Calculated properties

crystal; space group; functional; remark; lowest zone-centre optic mode frequency (negative when imaginary) [cm-1]
ordered Sr0.5Ca0.5PdSn2Si; C2; PET-OMAD-S (machine-learned potential); doubtful: it relaxed to a cell whose proportions differ from the given one's by over 8%; -61.79
calcium lead selenide Ca3PbSe4; P4/mmm; GGA-PBEsol; -; 39.85
PtAl4Pb; P4/mmm; HSE; -; 59.99
ScPd6Te; P4/mmm; PET-OMat-S (machine-learned potential); -; 60.19